Task: estimate the r²SCAN result for tetragonal nickel beryllium silicide (Ni2BeSi3) (P-4m2).
Answer: net spin moment 0.00 μB per atom

Q: What does r2SCAN+U give for tetragonal copper cadmium oxide (Cu2CdO4) (I41/a)?
A: The formation enthalpy is -0.85 eV per atom.

Task: estimate the r²SCAN result for hexagonal sodium aluminum oxide (NaAlO2) (P63/mmc) (temperature: 300, grain: 20).
Answer: r2SCAN BTE lattice thermal conductivity along c at 300 K 13.17 W/m·K

Task: estimate the r²SCAN result for rhombohedral praseodymium bismuth oxide (PrBiO3) (R3c).
Answer: formation enthalpy -2.40 eV per atom